Calculated properties

Crystal & System & Method & Remark & Result \\
\hline
SiH2I2 adsorbed on Ni/Si-terminated NiSi(111) precovered with 7.8 Ni per nm² & 1.16 nm² cell & RPBE//rev-vdW-DF2 & the same calculation in rev-vdW-DF2 missed its lab check on clean surfaces; the surface itself rearranges; an adsorbate has partly split; an adsorbed state may be short-lived; it may split as it lands & ΔE$_{ads}$ (negative for stable adsorption) -2.44 eV \\
MoF$_6$ on the Si-terminated tetragonal MoSi$_2$(112) surface at an initial F coverage of 14.5 atoms/nm² & cell cross-section 1.24 nm^2 & r²SCAN+rVV10//rev-vdW-DF2 & the same calculation in rev-vdW-DF2 missed its lab check on clean surfaces; the surface itself rearranges; the layer rearranges into a lower form than its reference; it may split as it lands; the layer has a lower arrangement that the search missed; may include a further rebuilding of the surface & ΔE$_{ads}$ (negative for stable adsorption) -0.82 eV \\
Al(N(CH3)2)2Cl adsorbed on Al-terminated Ni2Al3(10-11) & - & RPBE//rev-vdW-DF2 & the same calculation in rev-vdW-DF2 missed its lab check & ΔE$_{ads}$ (negative for stable adsorption) -1.90 eV; formation energy referenced to solid Al and gas-phase CH$_4$, NH$_3$, HCl and H$_2$ 1.30 eV \\
WF$_6$/fluorinated MgO(111), 13.1 nm⁻² bridging F & molecular adsorption, coverage 1.09 nm⁻² & HSE06-D3//r²SCAN+rVV10 & not checked against measurements & binding energy to the surface (negative if bound) -0.41 eV \\
EtOH adsorbed on β-Si3N4(10-10) with 4.5 NH2 and 4.5 NH per nm² & coverage 0.76 per nm², intact & r²SCAN+rVV10 & not checked against measurements & binding energy to the surface (negative if bound) -0.76 eV \\
CH$_4$ on chlorinated α-Al$_2$O$_3$(0001) (terminal Cl: 5.1 nm⁻², bridging OH: 5.1 nm⁻²) & molecular adsorption, coverage 0.73 nm⁻² & r²SCAN+rVV10 & not checked against measurements & binding energy to the surface (negative if bound) -0.08 eV \\
RuCl4 adsorbed on Ru(0001) with an B precoverage of 23.6 nm⁻² & slab cell with a surface area of 1.02 nm² & RPBE//rev-vdW-DF2 & the same calculation in rev-vdW-DF2 missed its lab check on clean surfaces; the surface itself rearranges; a bond is so stretched that an adsorbate may be little more than its pieces; an adsorbed state may be short-lived; the layer has a lower arrangement that the search missed; the search may have missed a lower arrangement of the layer & ΔE$_{ads}$ (negative for stable adsorption) -2.76 eV \\
TaBr5 adsorbed on Si-terminated TaSi2(10-12) precovered with 6.5 I per nm² & 1.53 nm² cell & r²SCAN+rVV10//rev-vdW-DF2 & the same calculation in rev-vdW-DF2 missed its lab check on clean surfaces; the surface itself rearranges; an adsorbed state may be short-lived; the search may have missed a lower arrangement of the layer & ΔE$_{ads}$ (negative for stable adsorption) -0.73 eV \\